Computed values

Within HSE, Ni on Al's site in wurtzite AlN in P63mc (charge +1, spin 1, about C3v symmetry, nucleus: Ni with 4 N at 1.89 to 1.93 Å, part of the defect and with the most spin) (remark: not checked against measurements; may be spin-contaminated) is found to have a quadrupole coupling eQVzz/h of ⁶¹Ni of 29.7 MHz and a field-gradient asymmetry η of 0.00.